First-principles data

formula & symmetry & case & theory & result \\
\hline
PtCrO2 & C2/m & +3.6% uniaxial strain along [001] & DFT (PBEsol) & volume 10.8 Å³/atom \\
GeSb2S4 & R-3m & (0001) plane strained biaxially by +1%, remaining dimensions unchanged & r2SCAN+rVV10 & calculated band gap 0.00 eV \\